Calculated properties

Compound, Space group, Theory, Cell volume per atom [Å³ per atom]
Li2Ba2In, P4/mbm, r²SCAN, 34.0
Ni9SiSb2, P4/mmm, r²SCAN, 11.8